Computed values

| Compound | Symmetry | System | Functional | Remark | Result |
|---|---|---|---|---|---|
| ordered BeSn0.5Si0.5Sb0.5As1.5 | P1, #1 | - | DFT-PBEsol | - | formation energy per atom -0.09 eV atom⁻¹ |
| (100) ScAlTa2O8 surface | Cmmm, #65 | 9.7 Å film | HSEsol | - | ionization potential 7.14 eV |
| (11-20) Ga4AlN2P3 surface | R3m, #160 | 5.4 Å film | DFT (r2SCAN) | - | calculated lowest direct band-gap energy E_dir 1.126 eV |
| (100) MnAu2Ag surface | I-4m2, #119 | 4.0 Å film | DFT (LDA) | doubtful | electronic density of states near the Fermi level (within about 0.2 eV) 0.503 states/eV per atom; spin polarisation in the vicinity of the Fermi level -41.53 % |
| Na2CdSTe | P3m1 | (11-20) surface, 9.1 Å film | DFT (LDA) | - | calculated band gap 1.65 eV |
| NiBi2 | Pa-3 | (110) surface, 9.2 Å film | DFT (LDA) | - | E_vac − EF 4.17 eV |
| La2CuPd5Al | Cm, #8 | - | DFT (r2SCAN) | - | electronic density of states near the Fermi level (within about 0.4 eV) 0.436 states/eV per atom |
| ordered Mg0.4Zn0.6S0.8Se0.2 | I-4m2, #119 | - | DFT (r2SCAN) | - | formation energy per atom -1.21 eV atom⁻¹ |
| Ti3Fe5RuSi3 | Imm2 | - | DD-RSH-CAM | - | calculated band gap 1.69 eV |
| (10-10) HgBi2 surface | P-3m1, #164 | 7.8 Å film | DFT (LDA) | doubtful | electronic density of states near the Fermi level (within about 0.2 eV) 0.489 states/eV per atom |
| RbMgH2F | P4/mmm, #123 | neutral point defect V_{Mg}, 40-atom cell | DFT (r2SCAN) | - | mean outward displacement of first-shell atoms from the defect site 0.244 Å; maximum host-atom displacement 0.280 Å |
| Mg3ScAlSiO8 | Cm, #8 | - | DFT (r2SCAN) | - | average volume per atom 10.3 Å3/atom |
| NbVFe2 | P4/mmm, #123 | neutral point defect Vac_{V}, 32-atom cell, from the pure elements | r²SCAN+rVV10 | doubtful: it includes the strain energy of another functional's geometry | E_f 3.13 eV |
| Al21Si2P10As9 | P1, #1 | middle pair | DFT (LDA) | doubtful: it includes the strain energy of another functional's geometry | energy change ΔE on forming the pair from isolated defects -0.062 eV |
| Mg2Cu3Ge | P6_3/mmc, #194 | point defect Li_{Mg}, 1 in 12 | hybrid DFT (HSE06) | - | substitutional energy 0.00 eV |
| Fe4Ni5PtCu2 | I4/mmm, #139 | - | EAM (force field) | - | Voigt–Reuss–Hill shear modulus 56.83 GPa; isotropic Young's modulus in the Voigt–Reuss–Hill (VRH) scheme 151.2 GPa; maximum zone-centre phonon frequency ω_max of the modelled cell 295.6 cm⁻¹; mixing enthalpy with respect to P4/mmm Fe2Ni3Cu and P4/mmm Fe2Pt3Cu -15.79 meV/atom; Poisson's ratio (Hill) 0.331 |
| YIrSi | Pnma, #62 | neutral point defect Ir_{Y}, 24-atom cell | v2-sregTM | - | electronic density of states near the Fermi level (within about 0.4 eV) 0.376 states/eV per atom |
| SbTaO4 | Pnna | Mo substituting for Ta, 1 in 8 | hybrid DFT (HSE06) | - | calculated E_gap (HOMO-LUMO) 2.026 eV; total magnetization of the cell 1 Bohr magnetons; maximum local spin moment 0.521 Bohr magnetons |
| Mn2Ni5Si | Pbam | Co substituting for Mn, 1 in 8 | PET-OMat-S (machine-learned potential) | - | substitutional energy 0.65 eV |
| Ga12Al4AsN13P2 | Pm | close pair | TM | doubtful: it includes the strain energy of another functional's geometry | energy change ΔE on forming the pair from isolated defects -0.236 eV |
| AgAsS | Pnma | (001) surface, 11.8 Å film | HISS | doubtful: it includes the strain energy of another functional's geometry | surface energy γ 1.01 J m⁻² |
| MgLaRhSi2 | F222, #22 | - | DFT (r2SCAN) | - | θD from elastic constants 414.0 K |
| (001) Fe6CoPd5 surface | Immm, #71 | 16.8 Å film | DFT-PBEsol | - | net spin moment 1.72 Bohr magnetons per atom |
| (11-20) BaAgBi surface | P-6m2, #187 | 4.9 Å film | DFT-PBEsol | - | electron affinity 2.87 eV |
| V5RuGa2 | P-4m2 | - | r²SCAN+rVV10 | - | electronic density of states near the Fermi level (within about 0.4 eV) 0.950 states/eV per atom |
| SrBe2PAs | I4mm, #107 | - | DFT-PBEsol | - | calculated band gap 0.49 eV |
| Mg2Cd2S3Se | P3m1 | Hg substituting for Cd (next to 1 S and 3 Se), 1 in 8 | GW (G0W0@HSE06) | - | calculated largest gap near EF 2.518 eV; calculated E_gap (HOMO-LUMO) 2.518 eV |
| Sr2PtI | P21/m | - | DFT (r2SCAN) | - | formation energy per atom -1.30 eV atom⁻¹ |
| Al4N2PAs | P3m1 | - | DFT-PBEsol | - | formation energy per atom -0.62 eV atom⁻¹ |
| HfZr2NbTe8 | P-1 | neutral Te-on-Zr antisite, 24-atom cell, from the pure elements | PET-OMAD-S (machine-learned potential) | doubtful: it includes the strain energy of another functional's geometry | E_f 3.69 eV |
| BaN3Cl | P21/m | P substituting for N (3-fold site), 1 in 18 | r²SCAN+D3(BJ)-ATM | - | substitutional energy 1.09 eV |
| Sr2LuBiO6 | P21/c | (010) surface, 11.9 Å film | hybrid DFT (HSE06) | - | calculated lowest direct band-gap energy E_dir 2.502 eV |